First-principles data

Calculations on the reaction N2H4* → 2 NH2* on Mo(110) precovered with 8.0 O per nm² (1.12 nm² cell) with RPBE//rev-vdW-DF2 yield an E$_a$ from the adsorbed reactant of 0.58 eV, a reverse reaction barrier with respect to separately adsorbed products of 2.59 eV and a change in transition-state energy from the clean surface, with both energies relative to the gas of 0.44 eV.
With RPBE//rev-vdW-DF2, we obtain for the dissociation step c-CH(SiCl$_3$)CHCHCHCH(ad) → c-C5H5(ad) + SiCl$_3$(ad) on the Si-terminated (011) facet of IrSi (axis convention b < a < c) an E$_a$ from the adsorbed reactant of 1.72 eV and an E$_a$,app (from the gas-phase reactant) of 1.21 eV.
Calculations on dissociation of adsorbed CH$_3$Cl into CH$_3$* and Cl* on Si-terminated t-WSi$_2$(112) (tetragonal) with RPBE//rev-vdW-DF2 yield an E$_a$ from the adsorbed reactant of 0.71 eV and an E$_a$,app (from the gas-phase reactant) of 0.79 eV.
With RPBE//rev-vdW-DF2, we obtain for CH$_2$CCCHCHC* → CHCCCHCHC* + H* on Ir(211) an E$_a$ from the adsorbed reactant of 0.70 eV.
Calculations on the surface reaction Ti(NH$_3$)I$_2$_ads → Ti(NH$_2$)I$_2$_ads + H_ads on TiN(100), N/Ti termination with r2SCAN+rVV10//rev-vdW-DF2 (remark: the same calculation in rev-vdW-DF2 missed its lab check) yield an E$_a$ from the adsorbed reactant of 0.56 eV.
Calculations on *HCHO → *CH$_2$ + *O on C54-TiSi$_2$(111) (Si-terminated) with r2SCAN+rVV10//rev-vdW-DF2 (remark: the same calculation in rev-vdW-DF2 missed its lab check) yield an E$_a$ from the adsorbed reactant of 0.67 eV and an E$_a$,app (from the gas-phase reactant) of -1.06 eV.
With optB88-vdW//rev-vdW-DF2, we obtain for the reaction Rh(PF3)* → Rh* + PF3* on Si-terminated MnP-type RhSi(011) (axes b < a < c) (remark: the same calculation in rev-vdW-DF2 missed its lab check) an E$_a$ from the adsorbed reactant of 1.47 eV.
Calculations on the reaction CH3CHCH* → CH2CHCH* + H* on Hf/N-terminated HfN(100) with rev-vdW-DF2 (remark: this method missed its lab check; the program warned about an electronic state) yield an E$_a$ from the adsorbed reactant of 1.17 eV.
Calculations on the reaction NH2NH* → NH2* + NH* on Ru(0001) with rev-vdW-DF2 (remark: this method missed its lab check) yield an E$_a$ from the adsorbed reactant of 0.58 eV.
Calculations on the reaction Al(EtCp)Cl* → Al(EtCp)* + Cl* on Al/Co-terminated CoAl(110) with rev-vdW-DF2 (remark: this method missed its lab check; the barrier may be too low, as DFT didn't follow the whole path) yield an E$_a$ from the adsorbed reactant of 0.87 eV.
Calculations on the reaction CHCHCCCH* → CHCHC* + CHC* on Co/Si-terminated CoSi(100) with rev-vdW-DF2 (remark: this method missed its lab check) yield an E$_a$ from the adsorbed reactant of 1.19 eV.
Calculations on the reaction SiH3CH3* → SiH2CH3* + H* on Si-terminated ZrSi2(021) (axes c < a < b) with optB88-vdW//rev-vdW-DF2 (remark: the same calculation in rev-vdW-DF2 missed its lab check; DFT didn't follow the whole path) yield an E$_a$ from the adsorbed reactant of 0.27 eV and an E$_a$,app (from the gas-phase reactant) of -0.23 eV.
With rev-vdW-DF2, we obtain for the reaction Ta(N(CH3)2)5(NH)* → Ta(N(CH3)2)4(NH)* + N(CH3)2* on N-terminated ε-TaN(10-11) (remark: this method missed its lab check) an E$_a$ from the adsorbed reactant of 0.64 eV.
Calculations on RhH(CO)* → Rh(CO)* + H* on Rh(111) with RPBE//rev-vdW-DF2 yield an E$_a$ from the adsorbed reactant of 0.07 eV.
With r2SCAN+rVV10//rev-vdW-DF2, we obtain for cyclopentadiene dehydrogenation (C5H6* → C5H5* + H*) on Co/Si-terminated CoSi$_2$(110) (remark: the same calculation in rev-vdW-DF2 missed its lab check) an E$_a$ from the adsorbed reactant of 0.87 eV and an E$_a$,app (from the gas-phase reactant) of -1.03 eV.
With r2SCAN+rVV10//rev-vdW-DF2, we obtain for CH$_2$NH* dissociation to CH$_2$* + NH* on β-Mo$_2$N(001) (Mo/N termination) (remark: the same calculation in rev-vdW-DF2 missed its lab check) an E$_a$ from the adsorbed reactant of 1.70 eV and an E$_a$,app (from the gas-phase reactant) of -1.01 eV.
With RPBE//rev-vdW-DF2, we obtain for surface decomposition of C$_2$H$_5$* to CH$_3$CH* + H* on the Si termination of Mo$_5$Si$_3$(110) (remark: the barrier may be too low, as DFT didn't follow the whole path) an E$_a$ from the adsorbed reactant of 1.02 eV.
With optB88-vdW//rev-vdW-DF2, we obtain for the reaction Al(Me-amd)(C2H5)2* → Al(C2H5)2* + Me-amd* on Al-terminated RuAl(100) (Me-amd: N,N'-dimethylacetamidinate) (remark: the same calculation in rev-vdW-DF2 missed its lab check) an E$_a$ from the adsorbed reactant of 0.58 eV and an E$_a$,app (from the gas-phase reactant) of -1.38 eV.
Calculations on the reaction SiHBr* → SiH* + Br* on Si-terminated hexagonal MoSi2(10-11) with RPBE//rev-vdW-DF2 yield an E$_a$ from the adsorbed reactant of 0.40 eV.
Calculations on surface decomposition of CH$_3$O* to CH$_3$* + O* on the Si termination of Mo$_3$Si(110) with rev-vdW-DF2 (remark: this method missed its lab check) yield an E$_a$ from the adsorbed reactant of 1.60 eV.
Calculations on the surface reaction CHCHCHC_ads → CCHCHC_ads + H_ads on IrAl(110), Al/Ir termination with r2SCAN+rVV10//rev-vdW-DF2 (remark: the same calculation in rev-vdW-DF2 missed its lab check) yield an E$_a$ from the adsorbed reactant of 0.28 eV.
Calculations on the reaction Al(C2H5)(MeCp)* → Al(MeCp)* + C2H5* on Al/Sc-terminated Al3Sc(111) with RPBE//rev-vdW-DF2 yield an E$_a$ from the adsorbed reactant of 0.56 eV.
With RPBE//rev-vdW-DF2, we obtain for surface decomposition of Al(C$_2$H$_5$)$_3$F* to Al(C$_2$H$_5$)$_3$* + F* on the Al termination of Al$_3$Ta(110) (remark: only an estimate, as no saddle converged) an E$_a$ from the adsorbed reactant of 0.86 eV.
With rev-vdW-DF2, we obtain for the reaction AlH(CH3CH(CH3)O)* → Al(CH3CH(CH3)O)* + H* on Al-terminated γ-TiAl(110) (remark: this method missed its lab check) an E$_a$ from the adsorbed reactant of 0.46 eV.